First-principles data

We ran PBE+D3(BJ) on BiSb<sub>3</sub>S<sub>2</sub>Te<sub>4</sub> [#8] and found that its lattice constant a is 7.240 Å, its lattice constant b is 4.179 Å and its lattice constant c is 19.33 Å.
We ran DFT (PBEsol) on a V<sub>Al</sub><sup>×</sup> center in Ga<sub>3</sub>AlO<sub>6</sub> [#146] (40-atom simulation cell) and found that its net spin moment of the cell is 2.999 μB and its largest spin moment on one atom is 0.324 μB.